CdTe, Ti_i migration, q = +1, unpaired electrons: 3 | r²SCAN (remark: The search reached its limit of time before it had tried every likely hop, so a lower path is likelier than usual) | three-dimensional migration energy: 0.80 eV
ZnSe, Hf_i migration, q = +2 | HSE06 (remark: this method missed its lab check) | three-dimensional diffusion barrier: 0.67 eV
bulk 2H-WS2, P_i migration, q = -1 | r²SCAN | E_m in the (0 0 1) plane: 2.13 eV | three-dimensional diffusion barrier (upper limit): 4.47 eV
InP, S migration by the vacancy mechanism, zinc-blende, on P's site, paired with a vacancy of P, charge +2 | RPA+ on HSE06's orbitals (remark: The guest and the vacancy have formal charges of one sign, so they may repel, and be kept together only by the definition; The program warned of gap_may_close; this method missed its lab check) | three-dimensional diffusion barrier: 2.33 eV
WSe2 (P63/mmc), Br migration by the interstitial mechanism, bulk 2H, charge +1 | r²SCAN | E_m in the (0 0 1) plane: 0.26 eV
tetragonal SrTiO3, Al_i migration, q = +3 | CCSD(T) embedded in RPA+ (remark: this method missed its lab check) | three-dimensional diffusion barrier: 0.32 eV
3C-SiC, Zr_i migration, q = +4 | CCSD(T) embedded in RPA+ (remark: In r2SCAN a form with the displaced host atom further from the guest, or the host further rearranged, lies up to 0.5 eV below the lowest compact form; this method missed its lab check) | three-dimensional diffusion barrier: 2.64 eV
BaNb2O6 (Pbam), Ba migration by the interstitial mechanism, charge: 2, path: the easiest | HSE06 on a learned potential's paths | diffusion energy barrier: 2.57 eV
WCo7 (P-6m2), vacancy-mediated Co self-diffusion, path: the easiest | r2SCAN on a learned potential's paths | diffusion energy barrier: 0.85 eV
hexagonal BN, Cu_i migration, q = 0, unpaired electrons: 1 | r²SCAN | E_m in the (0 0 1) plane: 0.20 eV
H-type La2Si2O7, vacancy-mediated La self-diffusion, ion charge: 3, path: the easiest | r2SCAN on a learned potential's paths | diffusion energy barrier: 2.91 eV
C, Zr migration by the interstitial mechanism, diamond-cubic, charge 0 | RPA+ on HSE06's orbitals (remark: r2SCAN's barrier changed by +0.37 eV from the smaller supercell to the larger, so it may not be converged in the cell's size; r2SCAN's value in the smaller cell, where this and the later corrections are taken, differs from the larger cell's by 0.34 eV) | three-dimensional diffusion barrier: 3.26 eV
Li2SnSe3 (Cc), Li migration by the vacancy mechanism, charge: 1, path: the easiest | r2SCAN+rVV10 on a learned potential's paths | diffusion energy barrier: 0.42 eV
AlAs, B_i migration, q = -1 | HSE06 | three-dimensional migration energy: 0.42 eV
SnO, Cl migration by the interstitial mechanism, tetragonal, charge +1 | CCSD(T) embedded in RPA+ (remark: this method missed its lab check) | E_m in the (0 0 1) plane: 1.23 eV
MgO, Ag_i migration, q = +1 | HSE06 | three-dimensional migration energy: 0.12 eV
AlN, P migration by the interstitial mechanism, wurtzite, charge -1 | RPA+ on r2SCAN's orbitals (remark: this method missed its lab check) | three-dimensional diffusion barrier: 1.48 eV
zircon-type HfSiO4, Ti_i migration, q = +4 | HSE06 (remark: r2SCAN's barrier changed by +0.55 eV from the smaller supercell to the larger, so it may not be converged in the cell's size) | migration energy along [0 0 1]: 1.20 eV
corundum Al2O3, Li_i migration, q = +1 | r²SCAN (remark: this method missed its lab check) | E_m in the (0 0 1) plane: 2.60 eV
ZnTe, migration of the P_Te–V_Te pair, q = +1 | r²SCAN | three-dimensional migration energy: 2.53 eV | highest TS energy among impurity hops: 2.53 eV
Cu2In2Se3S (C2), Cu_i migration, ion charge: 1, path: the easiest | HSE06 on a learned potential's paths | diffusion energy barrier: 0.22 eV
rutile SnO2, Cu_i migration, q = +2, unpaired electrons: 1 | HSE06 (remark: this method missed its lab check) | migration energy along the [0 0 1] direction: 0.29 eV
monoclinic ZrO2, migration of the Ti_Zr–V_Zr pair, q = -4 | RPA+ on r2SCAN's orbitals (remark: this method missed its lab check) | migration energy along the [0 0 1] direction: 2.34 eV
1T-PdTe2, vacancy-mediated Te self-diffusion, path: the easiest | r2SCAN+rVV10 on a learned potential's paths | diffusion energy barrier: 0.76 eV